Pb2ZrSnO6 [Amm2] | PET-OMAD-S (machine-learned potential) | E − E(Pmm2 ordering) -7.783 meV/atom